Calculated properties

When tetragonal La$_{4}$O$_{4}$STe (P4/mmm) (temperature: 300) is calculated with Boltzmann equation in PET-MAD, on a structure that the potential relaxed and DFT didn't, the relative weight of the Wigner coherence term in κ$_{lat}$ at 300 K (BTE with an ML interatomic potential) is 3 %, the relative contribution of four-phonon processes to the scattering of heat-carrying modes at 300 K, from the Boltzmann transport equation with a machine-learned potential is 11 % and the Λ$_{50}$ at 300 K (phonon BTE, MLIP) is 11.3 nm.
We ran r2SCAN on rhombohedral Br$_{3}$InPb (R$\bar{3}$) and found that its conduction-band effective mass is 1.21 m₀.
We ran HSE06 on double perovskite LuO$_{6}$SbSr$_{2}$ (P2$_{1}$/c) and found that its calculated band gap E$_{g}$ is 5.58 eV.
When monoclinic I$_{4}$MgN$_{2}$Zr$_{2}$ (C2/m) is calculated with r2SCAN, of the electrons alone, at long wavelengths, the birefringence Δn is 0.404 and the RI is 2.322.